Simulation summary

## Si(CH₃)₂(OH)–OSiH₃ + H₂F₃⁻(aq) (Si–O cleavage, low-k SiCOH cluster model), plus 3 explicit H2O, etchant conc. 1 M, proceeding associatively
B3LYP-D4/C-PCM results
remark: this method missed its lab check
Gibbs energy rise at 25 °C (between the two points that set ωB97M-V's barrier): 80.8 kJ/mol

## short-circuited TaC(111)/wz-ZnO(0001)/TaC(111) heterostructure with each electrode terminated by its Ta plane, 8-cation-layer monodomain film, rock-salt TaC electrodes strained to match it
r2SCAN+rVV10 results
remark: this method missed its lab check; an interface reacted; sensitive to the k-mesh; carriers spilled into the film in r2SCAN+rVV10, so barriers and fields reflect a pinned band edge, not the interface; includes any change in the interface's bonding
change in the electron barrier on polarization switching (pointing away from the electrode minus toward it): -1.06 eV
effective screening length: -0.052 Å

## bare Pd(111) surface, reaction WF6 → WF5* + F* (dissociative adsorption), 1.05 nm² slab cell
RPBE//r2SCAN+rVV10 results
remark: r2SCAN+rVV10 missed its lab check on barriers; its electronic state is in doubt
activation barrier (from the adsorbed state): 2.05 eV
transition-state energy (relative to the separated reactants): 2.44 eV
reverse barrier: 0.35 eV
overall barrier (largest rise from any state to a later one): 2.44 eV

## intermediate of the gas-phase ligand exchange Ru(EtCp)(dmpd) + AlCl3 → Ru(dmpd)Cl + Al(EtCp)Cl2, singlet, with both the old and the new bonds; dmpd: 2,4-dimethylpentadienyl
ωB97M-V//ωB97X-D3(BJ) results
remark: not checked against measurements
enthalpy at 298 K relative to the separated reactants: 0.8 kJ/mol

## bond scission in SiCl₄* yielding SiCl₃* + Cl* on Si-terminated CoSi₂(111) after adsorption of an additional 16.1 Si atoms nm⁻², simulation cell of 1.12 nm² in the surface plane
rev-vdW-DF2 results
remark: this method missed its lab check on clean surfaces' barriers; it binds differently on the clean surface
energy of the transition state less that on the clean surface, both relative to the gas: -0.29 eV

## cubic BN (F-43m) with C on 1.56% of the N sites (1.3×10²¹ cm⁻³), periodic array of neutral dopants, at the undoped r2SCAN lattice, site symmetry 3m, no spin-orbit coupling
r²SCAN results
remark: not checked against measurements; another form is close in energy, and other methods may prefer it; one dopant per cell can't show mixed charge states
number of free carriers per dopant in the host's bands: 0.00

## H₂F₃⁻ pathway for Si–N cleavage of the SiO_xN_y model cluster Si(OSiH₃)₂(NH₂)-NHSiH₃ in water, microsolvated by 3 additional waters, etchant at 1 mol L⁻¹, second alternative to the lowest-energy path found, associative mechanism
ωB97M-V/SMD//B3LYP-D4 results
remark: this method missed its lab check; ωB97M-V's Si-N barriers are far below those from measured etch rates
Gibbs energy barrier at 25 °C (largest rise from the reactants or any minimum reached first): 50.8 kJ/mol

## diamond cubic silicon, Bi–N defect pair (Bi_Si–Nᵢ), lowest-energy structure taken separately for each charge
r²SCAN results
remark: one charge would lose its carrier to a band
transition level above valence band (+2/+1): -0.09 eV
pressure coefficient of the transition level's height above the valence band (+2/+1): -1 meV/GPa
pressure coefficient of the transition level's depth below the conduction band (+2/+1): -16 meV/GPa

## bare Cu2O(111), surface Cu atom (bonded to 2 O, and to Cl of the adsorbate; level with the adsorbate-free surface's top heavy atom) beside reacted Si2Cl6 (split into Cl4Si2 (on Cu and O) and 2 × Cl (on Cu)), coverage 0.81 per nm²
r2SCAN on r2SCAN+rVV10 geometries results
remark: another termination may be more stable; the surface is metastable, as it has a lower form; other products may be lower; less sure, as electrons probably drifted into a level that the hole pulls down
Bader charge of Cu (with the core hole, counting its charge): 1.15 e

## N₂O* → N₂* + O* on Mo(110) already carrying 1.7 × 10¹⁴ C₆H₆/cm², simulation cell of 1.75 nm² in the surface plane
harmonic transition-state theory on rev-vdW-DF2 results
remark: this method missed its lab check on clean surfaces' barriers; an adsorbed state may be short-lived; it may split as it lands
log10 of the forward rate constant in s⁻¹ (200 °C): 12.9
log10 of the forward rate constant in s⁻¹ (300 °C): 13.0
log10 of the forward rate constant in s⁻¹ (400 °C): 13.0

## amorphous SiO2 with 4.1 OH per nm², reaction O-H* + O-AlBr2* → (O)2AlBr* + HBr (later ligand exchange; following O-H* + AlBr3 → O-AlBr2* + HBr; the grafted Al is bonded to one O and one OH of the surface), 1.45 nm² cell
ωB97M-V//r2SCAN+rVV10 with a CCSD(T) cluster correction results
remark: r2SCAN+rVV10 missed its lab check on barriers; one patch of a glass that a learned potential made
activation barrier: 1.35 eV

## W substituting for Al at the (112)[1-10] symmetric tilt grain boundary in θ-CuAl2, 1.21 solute atoms per nm²
LAK + Landauer transport results
remark: the same calculation in r2SCAN missed its lab check on pure metals' clean boundaries; may include another fault beside the boundary; a lower structure may exist; may not be converged
specific resistance added to the clean boundary's: 0.323 fΩ m²
specific resistance: 0.935 fΩ m²
mean electron reflection probability: 47.7 %
Landauer conductance per area: 0.5097 ×10¹⁵ S/m²

## rutile cell of 8 TiO₂ formula units with 2 Ti replaced with Al and 1 O atom removed, lowest-energy arrangement considered, (101) film with in-plane lattice parameters fixed to those of IrO₂, SG P1, axes as in ideal rutile
DFT-LDA results
remark: not checked against measurements; the film keeps a shear from its dopants' order
lattice constant a: 4.561 Å
lattice constant b: 4.440 Å
lattice constant c: 2.932 Å

## clean RuAl(110) surface, ordered monolayer of the phosphonic acid C18H39O3P (R-PO(OH)2 → RPO3H* + ½ H2, R = octadecyl), 3.19 molecules/nm², 2 per cell
r2SCAN+rVV10 on rev-vdW-DF2 geometries results
remark: this kind of calculation missed its lab check; r2SCAN+rVV10's magnetism here may be an artefact; such changes were mostly too negative
change in work function on coating: -1.59 eV

## HfZrO₄ (HZO) (Pc), Al–Ga defect pair (Al_Zr–Ga_Hf), polar orthorhombic phase, Hf and Zr in alternate (001) planes, charge -1, spin 1/2, about C1 symmetry, nucleus: Al with 6 O at 1.92 to 2.00 Å, part of the defect, 1.95 Å from the atom with the most spin
r2SCAN on HSE06 geometries results
remark: this charge is never the stable one; the isotropic part lacks core polarization
isotropic ²⁷Al hyperfine coupling a: -24.4 MHz
axial ²⁷Al hyperfine coupling b (A∥ = a + 2b): 0.85 MHz

## Ge dangling bond (backed by three O) with P in place of the Ge near the interface of GeO2 on Ge(001), in the amorphous GeO₂, 3.6 Å away from interface 2
TASK results
remark: one site in one model; shallow levels aren't counted
stable charge across the gap of Ge: 0.00 e